Simulation summary

With DFT (r2SCAN), we obtain for As$_4$Mo$_2$TaW (space group Pmm2) a volume of 16 Å³/atom.